DFT results

At the ωB97M-V//ωB97X-D3(BJ) level, I atom loss from gas-phase BiI3⁻ to give BiI2⁻ (remark: not checked against measurements) shows a dissociation energy at 0 K of 1.80 eV.

At the ωB97M-V//ωB97X-D3(BJ) level, Cl atom loss from gas-phase Al(GeH3)Cl2⁻ to give Al(GeH3)Cl⁻ (remark: not checked against measurements) shows a dissociation energy at 0 K of 4.12 eV.